anatase TiO₂/SnO₂ (001) superlattice, 1/1 cation monolayers per period, unstressed, I4̄m2 phase, axes as in the undistorted anatase cell, a ≤ b / PBEsol on r²SCAN+rVV10 geometries (remark: not checked against measurements) / mean Z*_aa(Sn): 4.00 e / average Z*_bb(Sn): 4.00 e / average Born effective charge of Sn along the c axis: 4.58 e / mean Z*_aa(Ti): 6.47 e / average Z*_bb(Ti): 6.47 e / average Born effective charge of Ti along the c axis: 5.13 e